Calculations on gaseous NClBr2⁻ (doublet, anion of: dibromochloroamine) with ωB97X-D3(BJ) yield a Hirshfeld charge on the N atom of -0.16 e, a Hirshfeld charge on the Cl atom of -0.09 e, a least positive Hirshfeld charge on one Br atom of -0.64 e, a most positive Hirshfeld charge on one Br atom of -0.10 e, a Hirshfeld spin population on the N atom of 0.58 and a Hirshfeld spin population on the Cl atom of 0.08.

Calculations on gaseous NH2 (name: amino radical) with ωB97X-D3(BJ) yield a Hirshfeld charge on the N atom of -0.22 e, a Hirshfeld charge on each H atom of 0.11 e, a Hirshfeld spin population on the N atom of 0.91 and a Hirshfeld spin population on each H atom of 0.04.

With ωB97X-D3(BJ), we obtain for gaseous NtBu⁺ (doublet, rearranged, cation of: tert-butylnitrene) a Hirshfeld charge on the N atom of 0.07 e and a Hirshfeld spin population on the N atom of 0.69.

Calculations on gaseous NEt⁺ (doublet, rearranged, cation of: ethylnitrene) with ωB97X-D3(BJ) yield a Hirshfeld charge on the N atom of 0.10 e and a Hirshfeld spin population on the N atom of 0.69.

With ωB97X-D3(BJ), we obtain for gaseous FNO2⁻ (doublet, much stretched, anion of: nitryl fluoride) a Hirshfeld charge on the N atom of 0.10 e, a Hirshfeld charge on each O atom of -0.27 e, a Hirshfeld charge on the F atom of -0.56 e, a Hirshfeld spin population on the N atom of 0.41, a Hirshfeld spin population on each O atom of 0.18 and a Hirshfeld spin population on the F atom of 0.23.

With ωB97X-D3(BJ), we obtain for gaseous FNO2 (name: nitryl fluoride) a Hirshfeld charge on the N atom of 0.31 e, a Hirshfeld charge on each O atom of -0.11 e and a Hirshfeld charge on the F atom of -0.09 e.

With ωB97X-D3(BJ), we obtain for gaseous NF⁻ (doublet, anion of: nitrogen monofluoride) a Hirshfeld charge on the N atom of -0.70 e, a Hirshfeld charge on the F atom of -0.30 e, a Hirshfeld spin population on the N atom of 0.92 and a Hirshfeld spin population on the F atom of 0.08.

With ωB97X-D3(BJ), we obtain for gaseous NFBr2⁻ (doublet, much stretched, anion of: dibromofluoroamine) a Hirshfeld charge on the N atom of -0.08 e, a Hirshfeld charge on the F atom of -0.09 e, a least positive Hirshfeld charge on one Br atom of -0.74 e, a most positive Hirshfeld charge on one Br atom of -0.09 e, a Hirshfeld spin population on the N atom of 0.68 and a Hirshfeld spin population on the F atom of 0.08.

Calculations on gaseous NBr⁺ (doublet, cation of: nitrogen monobromide) with ωB97X-D3(BJ) yield a Hirshfeld charge on the N atom of 0.21 e, a Hirshfeld charge on the Br atom of 0.79 e, a Hirshfeld spin population on the N atom of 0.81 and a Hirshfeld spin population on the Br atom of 0.19.

Calculations on gaseous HNO⁺ (doublet, cation of: nitroxyl) with ωB97X-D3(BJ) yield a Hirshfeld charge on the N atom of 0.38 e, a Hirshfeld charge on the O atom of 0.30 e, a Hirshfeld charge on the H atom of 0.32 e, a Hirshfeld spin population on the N atom of 0.43, a Hirshfeld spin population on the O atom of 0.46 and a Hirshfeld spin population on the H atom of 0.11.

With ωB97X-D3(BJ), we obtain for gaseous NH2I (name: iodoamine) a Hirshfeld charge on the N atom of -0.27 e, a Hirshfeld charge on each H atom of 0.12 e and a Hirshfeld charge on the I atom of 0.03 e.

With ωB97X-D3(BJ), we obtain for gaseous NCl2Br (name: bromodichloroamine) a Hirshfeld charge on the N atom of -0.09 e, a Hirshfeld charge on each Cl atom of 0.02 e and a Hirshfeld charge on the Br atom of 0.05 e.

Calculations on gaseous NH2Cl⁺ (doublet, cation of: chloroamine) with ωB97X-D3(BJ) yield a Hirshfeld charge on the N atom of 0.08 e, a Hirshfeld charge on each H atom of 0.24 e, a Hirshfeld charge on the Cl atom of 0.44 e, a Hirshfeld spin population on the N atom of 0.55, a Hirshfeld spin population on each H atom of 0.02 and a Hirshfeld spin population on the Cl atom of 0.41.

With ωB97X-D3(BJ), we obtain for gaseous NC4H8⁺ (singlet, rearranged, cation of: the neutral radical of the pyrrolidino ligand) a Hirshfeld charge on the N atom of 0.01 e.

With ωB97X-D3(BJ), we obtain for gaseous NBr2⁻ (triplet, in loosely held pieces, anion of: nitrogen dibromide) a Hirshfeld charge on the N atom of -0.25 e, a least positive Hirshfeld charge on one Br atom of -0.83 e, a most positive Hirshfeld charge on one Br atom of 0.08 e, a Hirshfeld spin population on the N atom of 1.58, a lowest Hirshfeld spin population on one Br atom of 0.00 and a highest Hirshfeld spin population on one Br atom of 0.42.

Calculations on gaseous NBr3⁺ (doublet, cation of: nitrogen tribromide) with ωB97X-D3(BJ) yield a Hirshfeld charge on the N atom of -0.03 e, a Hirshfeld charge on each Br atom of 0.34 e, a Hirshfeld spin population on the N atom of 0.51 and a Hirshfeld spin population on each Br atom of 0.16.

With ωB97X-D3(BJ), we obtain for gaseous N(OH)⁻ (doublet, anion of: hydroxonitrogen) (remark: more diffuse functions might bind the anion more; the ion is at best metastable) a Hirshfeld charge on the N atom of -0.75 e, a Hirshfeld charge on the hydroxo ligand of -0.25 e, a Hirshfeld spin population on the N atom of 0.86 and a Hirshfeld spin population on the hydroxo ligand of 0.14.

Calculations on gaseous NH2I⁺ (doublet, cation of: iodoamine) with ωB97X-D3(BJ) yield a Hirshfeld charge on the N atom of -0.07 e, a Hirshfeld charge on each H atom of 0.21 e, a Hirshfeld charge on the I atom of 0.66 e, a Hirshfeld spin population on the N atom of 0.42, a Hirshfeld spin population on each H atom of 0.02 and a Hirshfeld spin population on the I atom of 0.54.

With ωB97X-D3(BJ), we obtain for gaseous ClNO⁻ (doublet, in loosely held pieces, anion of: nitrosyl chloride) a Hirshfeld charge on the N atom of -0.04 e, a Hirshfeld charge on the O atom of -0.10 e, a Hirshfeld charge on the Cl atom of -0.86 e, a Hirshfeld spin population on the N atom of 0.65, a Hirshfeld spin population on the O atom of 0.35 and a Hirshfeld spin population on the Cl atom of 0.00.